formula & space group & theory & absorption of a small sphere in water (400 to 700 nm) [μm²/μm³] & absorption of a small sphere in water (700 to 1350 nm) [μm²/μm³] \\
\hline
Ta$_4$Ba$_3$O$_{12}$ & Im$\bar{3}$m, No. 229 & r2SCAN meta-GGA & 2.0 & 43 \\
SnCeOS$_2$ & P4/nmm, No. 129 & r2SCAN meta-GGA & 9.2 & 14 \\
InNi$_2$O$_4$ & Fd$\bar{3}$m, No. 227 & r2SCAN+U & 15 & 15 \\